the gas-phase abstraction Ga(C2H5)3 + CF3 → Ga(CH3CH)(C2H5)2 + CHF3 | ωB97X-D3(BJ) | Hirshfeld charge on the Ga in the first product: 0.46 e | C-H distance (new bond in the second product): 1.10 Å | C-H Mayer bond order (new bond in the second product): 0.99 | Hirshfeld charge on the C in the second product: 0.21 e